{"compound": "beta-Ga2O3", "space_group": "C2/m", "system": "Hg on Ga's site, charge 0, spin 1/2, on the Ga site with 6 O at a mean 2.00 Å, about C1 symmetry", "method": "DD-PBE0 on HSE06 geometries", "total gallium spin population [electrons]": 0.00, "total mercury spin population [electrons]": 0.26, "total oxygen spin population [electrons]": 0.74}
{"compound": "a-InGaZnO4 at a low density of 5.24 g/cm³", "system": "H that isn't a hydroxyl's at an O vacancy holding one H (charge 0; with one electron trapped on metals)", "method": "LAK on r2SCAN geometries", "remark": "not checked against measurements; a learned potential made the glass; such forms are almost never the stable ones; some sites may ionize in a larger cell; some sites aren't minima in HSE06; some sites have a separate and much higher structure than the next lower charge's", "⟨A_iso⟩ for ¹H over the 6 sites bonded to 1 Ga plus 1 Zn [MHz]": 19, "⟨A_iso⟩ for ¹H over the 9 sites bonded to 1 In plus 1 Zn [MHz]": 88, "Fermi contact term for ¹H, mean over the 5 sites bonded to 2 Zn [MHz]": 75}
{"compound": "zincite (zinc oxide)", "system": "defect pair of a silver atom occupying a zinc lattice site and a magnesium atom occupying a zinc lattice site (Ag_Zn–Mg_Zn), charge 0, spin 1/2, about C1 symmetry, nucleus: Mg with 4 O at 1.92 to 1.96 Å, part of the defect, 3.37 Å from the atom with the most spin", "method": "DD-PBE0 on HSE06 geometries", "remark": "the isotropic part lacks core polarization", "isotropic hyperfine constant a(²⁵Mg) [MHz]": 0.63, "²⁵Mg axial hyperfine parameter b (A∥ = a + 2b) [MHz]": -0.12}
{"compound": "In-Zn-O in the amorphous phase (In:Zn at. ratio 1:5)", "system": "O atom (bonded to 4 Zn; 2.48 Å from the defect) at an O vacancy with one H 2.2 Å away (charge -1; as H on metal; the missing O was bonded to 4 Zn; the metals nearest to the vacant site are Zn at 1.6 Å, Zn at 1.6 Å, Zn at 1.9 Å, Zn at 2.3 Å and Zn at 3.4 Å)", "method": "r2SCAN meta-GGA", "remark": "not checked against measurements; a learned potential made the glass; it may ionize in a larger cell; metals trap two of the electrons, and in HSE06 such forms are almost never as stable as charge +1; without the cell's charged background, about 0.2 eV higher per unit of positive charge; with the core hole its sign may differ", "initial-state O 1s binding energy relative to the average for oxygen in the defect-free film [eV]": 0.27, "initial-state O 1s core-level binding energy shift relative to the same atom in the defect-free structure [eV]": -0.39}
{"compound": "gas-phase oxidative addition of CH3CH2I to IrCl3 to form Ir(C2H5)Cl3I", "method": "transition-state theory with Eckart tunneling on CCSD(T)//ωB97X-D3(BJ)", "remark": "the same calculation in ωB97M-V missed its lab check on rates; part of the path wasn't followed, so the barrier may be higher; needs a change of spin, so may be far slower; another path, which needs no crossing of spins, may set the rate; overstated, as the saddle lies below the reactants; may be far slower at low pressure; strong spin-orbit coupling is left out; backside and radical paths weren't searched; its basis overbinds saddles with such heavy atoms, so the barrier is probably too low", "log10 of the high-pressure-limit rate constant (cm³ molecule⁻¹ s⁻¹) for the singlet pathway at 100 °C": -11.2, "log10 of the high-pressure-limit rate constant (cm³ molecule⁻¹ s⁻¹) for the singlet pathway at 200 °C": -12.2, "log10 of the high-pressure-limit rate constant (cm³ molecule⁻¹ s⁻¹) for the singlet pathway at 300 °C": -12.8, "log10 of the high-pressure-limit rate constant (cm³ molecule⁻¹ s⁻¹) for the singlet pathway at 400 °C": -13.2}
{"compound": "monoclinic hafnia", "space_group": "P21/c", "system": "selenium atom occupying an oxygen lattice site (Se_O), charge +3, spin 1/2, on the O site with 3 Hf at a mean 2.08 Å, about C1 symmetry, nucleus: O with 1 Se at 1.93 Å and 3 Hf at 2.17 to 2.30 Å, 1.93 Å from the atom with the most spin", "method": "r2SCAN on HSE06 geometries", "remark": "this charge is never the stable one", "¹⁷O quadrupolar coupling constant C_Q [MHz]": -5.98, "site spin magnetisation (Voronoi-cell integration) [electrons]": 0.141}
{"compound": "reaction Al(CH3)3I* + Cu* → Al(CH3)2I* + Cu(CH3)* on Al/Cu-terminated θ-CuAl2(101)", "method": "optB88-vdW//rev-vdW-DF2", "remark": "this method puts whole depositions too far uphill; an adsorbate has partly split", "energy change of the surface reaction, each species adsorbed on its own [eV]": -0.19}
{"compound": "α-quartz SiO2(0001) with 9.7 geminal silanols per nm² after 6.3 OH per nm² were exchanged for Cl", "system": "one impact of a neutral 25 eV Ar atom, incident along the normal, aimed at a point 0.1 Å from the highest Si atom, on a line that passes 1.97 Å from Cl 2.7 Å above the top and 1.32 Å from H 1.7 Å above the top, slab at 0 K", "method": "RPBE on r2SCAN geometries", "remark": "not checked against measurements; one trajectory, not a mean; too near zero to tell its sign", "E(relaxed slab) + E(departed species at rest) − E(initial slab) − E(free projectile) [eV]": 0.04}
{"compound": "Ga-Zn-O in the amorphous phase (Ga:Zn at. ratio 5:1)", "system": "O atom (neighbours Ga at 1.82 Å (which has 4 O), Ga at 1.86 Å (4 O), Zn at 2.03 Å (4 O)), defect-free, quenched sample 8, 1 eV broadening, energy scale calibrated to ZnO's measured peak", "method": "LAK with a full core hole on r2SCAN geometries", "remark": "such values missed their lab check; a learned potential made the glass", "O K-edge onset energy (σ = 0.25 Mb) [eV]": 532.49, "O K-edge XAS centroid (528–548 eV) [eV]": 538.58, "energy position of peak 1 of 4 in the O K-edge X-ray absorption near-edge structure [eV]": 533.8, "energy of the 2nd of 4 peaks in the O K-edge XANES [eV]": 536.2, "position of the 3rd of 4 oxygen K-edge X-ray absorption peaks [eV]": 539.4, "position of the 4th of 4 absorption peaks at the O K edge [eV]": 546.6}
{"compound": "As-terminated GaAs(001)/Al2O3 heterostructure", "system": "As dangling bond (backed by two Ga and one Al) (charge -1; 0.7 Å into the GaAs from the interface; nearest its centre are As at 0.0 Å, Ga at 2.4 Å and Ga at 2.4 Å) in a stack", "method": "PBEsol on HSE06 geometries", "remark": "atoms' shifts narrowly missed their lab check; one small model of the interface", "defect-induced O 1s BE shift in the initial-state approximation (one atom, 4.0 Å from the defect center) [eV]": -0.26, "defect-induced initial-state As 3d binding-energy shift for one atom 4.1 Å from the defect center (lower-valued of 2 site types at that distance) [eV]": -0.25, "change in As 3d binding energy on introducing the defect (initial-state model, single atom, higher in value of 2 kinds of site 4.1 Å from the defect centre) [eV]": -0.19, "defect-induced As 3d BE shift in the initial-state approximation (one atom, 4.3 Å from the defect center) [eV]": -0.15}
{"compound": "hydroxylated α-Al2O3(0001), with 15.3 bridging OH per nm²", "system": "reaction O-H* + Ge(OEt)4 → O-Ge(OEt)3* + EtOH (first ligand exchange), 1.37 nm² cell", "method": "HSE06-D3(BJ)//r2SCAN+rVV10", "remark": "not checked against measurements", "initial-state adsorption energy ΔE_ads (negative if energetically favourable) [eV]": -1.29, "reaction energy from separated reactants to separated products [eV]": -0.92, "ΔE_rxn (separated reactants → separated products, best site found) [eV]": -1.17, "reaction energy from isolated reactants to adsorbed products (before desorption) [eV]": -1.74, "desorption energy E_des of the gaseous product [eV]": 0.82}
{"compound": "amorphous In-Ga-Zn oxide (In:Ga:Zn = 2:3:1)", "system": "O atom (bonded to 2 In and 1 Ga; 2.43 Å from the defect) at interstitial H (charge -1; as H on metal; nearest metals In at 1.8 Å, Ga at 1.9 Å, In at 2.5 Å, Zn at 2.6 Å and In at 3.2 Å)", "method": "LAK on r2SCAN geometries", "remark": "such values missed their lab check; a learned potential made the glass; usually not the lowest form at this charge", "¹⁷O quadrupolar coupling constant C_Q [MHz]": 4.49}
{"compound": "4H-SiC(0001) terminated by OH at full coverage, one per top Si atom", "system": "reaction O-H* + SiH3(NiPr2) → O-SiH3* + HNiPr2 (first ligand exchange), 0.98 nm² cell", "method": "HSE06-D3(BJ)//r2SCAN+rVV10", "remark": "not checked against measurements; includes a rearrangement after desorption; on the hexagonally stacked one of this polytype's two terraces; the by-product is still bonded", "E_des of the gaseous product [eV]": -0.26}
{"compound": "wurtzite ZnS with Mg on 4.17% of the cation sites", "system": "stress-free, one quasi-random Zn46Mg2S48 cell, lowest unconstrained path found for polarization reversal in 48 formula units", "method": "r2SCAN meta-GGA", "remark": "not checked against measurements", "activation barrier for ferroelectric switching [meV per formula unit]": 77.3}
{"compound": "Zr in hcp Ru at the symmetric tilt grain boundary with boundary plane (11-23) and rotation axis [1-100]", "system": "substituting on the most open Ru site, one solute atom per 0.83 nm²", "method": "r2SCAN meta-GGA", "remark": "this method missed its lab check", "impurity segregation energy with respect to the substitutional position in bulk Ru (negative = attractive) [eV]": -1.60}
{"compound": "In-Ga-O in the amorphous phase (In:Ga at. ratio 1:1)", "system": "O atom (neighbours Ga at 1.82 Å (which has 4 O), Ga at 1.84 Å (4 O), In at 2.24 Å (6 O); 1.98 Å from the defect) at an O vacancy (charge +2; the missing O was bonded to 1 In and 2 Ga; nearest metals Ga at 2.2 Å, Ga at 2.3 Å, In at 2.5 Å, Ga at 2.8 Å and Ga at 3.6 Å), 1 eV broadening, energy scale calibrated to ZnO's measured peak", "method": "r2SCAN with half a core hole", "remark": "not checked against measurements; a learned potential made the glass", "oxygen K-edge photoabsorption cross section at peak 1 of 2 [Mb]": 1.63, "O K-edge absorption cross section at the 2nd of 2 peaks [Mb]": 0.48}
{"compound": "O3≡Si• center with its central Si replaced by Al near the polar-face 4H-SiC/SiO2 interface", "system": "4.6 Å into the amorphous SiO2 from interface 1, the Si face, (0001), of 4H-SiC against SiO2", "method": "HISS", "remark": "one site in one model; shallow levels aren't counted", "most stable charge state from the VBM to the CBM of 4H-SiC [e]": 0.00}
{"compound": "In-Zn-O in the amorphous phase (In:Zn at. ratio 2:1)", "system": "H atom (neighbours In at 1.83 Å (which has 5 O), In at 2.08 Å (5 O), In at 2.37 Å (6 O); nearest O at 2.42 and 2.46 Å) at interstitial H (charge -1; as H on metal; nearest metals In at 1.8 Å, In at 2.1 Å, In at 2.4 Å, Zn at 3.0 Å and Zn at 3.1 Å)", "method": "HSE06 on r2SCAN geometries", "remark": "such values missed their lab check, which had only other elements; a learned potential made the glass; usually not the lowest form at this charge", "quadrupolar coupling C_Q(²H) [MHz]": 0.040, "EFG asymmetry parameter η": 0.46}
{"compound": "P-4m2 InAlP2 with 6.8×10²⁰ C atoms/cm³ occupying 6.25% of the Al positions", "system": "ordered alloy, periodic array of neutral dopants, at the undoped r2SCAN lattice, site symmetry m, no spin-orbit coupling", "method": "TASK on r2SCAN geometries", "remark": "not checked against measurements; another form is close in energy, and other methods may prefer it", "calculated band centre of the minority-spin C p impurity band in the band gap above the VBM [eV]": 1.57, "calculated minority-spin C p in-gap band minimum relative to the VBM [eV]": 1.51, "calculated top of the minority-spin C p level in the gap above the valence band edge [eV]": 1.64, "occupation of the C p level in the gap, minority spin [%]": 0.0, "minority-spin C p gap-level weight on C [%]": 35}
{"compound": "AlGa3P4", "space_group": "P-43m", "system": "chromium in an interstitial position (Cr_i), an ordered alloy", "method": "DD-RSH-CAM", "remark": "this charge state isn't settled", "shortest Cr–P separation, defect charge +2 [Å]": 2.40, "shortest Cr–P separation, defect charge +1 [Å]": 2.44, "shortest Cr–P separation, defect charge 0 [Å]": 2.44}
{"compound": "Si dangling bond (backed by two Si and one Ge) with Sb in place of the Si near the interface of SiO2 on Si0.5Ge0.5(001) strained to Si", "system": "0.8 Å into the Si0.5Ge0.5 from interface 2", "method": "HSE06 hybrid DFT", "remark": "one site in one model; shallow levels aren't counted", "stable charge state q for E_F anywhere in the Si0.5Ge0.5 band gap [e]": 0.00}
{"compound": "gas-phase reaction WF3I3 + HI → WF2I4 + HF", "method": "r2SCAN-D4//ωB97X-D3(BJ)", "remark": "the same calculation in ωB97M-V missed its lab check on activation energies", "activation enthalpy at 298 K relative to the separated reactants on the singlet surface [kJ mol⁻¹]": 72.6}
{"compound": "gaseous GeCl2(NEt2)", "system": "name: dichloro(diethylamido)germanium", "method": "G0W0@ωB97X-D3(BJ)//ωB97X-D3(BJ)", "remark": "not checked against measurements", "IE of occupied level 19, numbered from the top with degenerate levels merged [eV]": 16.5, "IE of occupied level 20, numbered from the top with degenerate levels merged [eV]": 17.7, "IE of occupied level 21, numbered from the top with degenerate levels merged [eV]": 19.7, "IE of occupied level 22, numbered from the top with degenerate levels merged [eV]": 21.3, "IE of occupied level 23, numbered from the top with degenerate levels merged [eV]": 23.4, "IE of occupied level 24, numbered from the top with degenerate levels merged [eV]": 24.5}
{"compound": "bare Al(111) surface", "system": "ordered monolayer of the thiol C2H6S (R-SH → RS* + ½ H2, R = ethyl), 4.15 molecules per nm², 2 per cell", "method": "rev-vdW-DF2", "remark": "not checked against measurements; a thicker slab binds a little more weakly", "per-molecule reaction energy ΔE_r (from the uncoated surface and gaseous reactant, ΔE_r < 0 favorable) [eV]": -1.27, "SAM formation energy per area vs the unfunctionalized surface and gas-phase precursor (favorable when negative) [eV/nm²]": -5.3}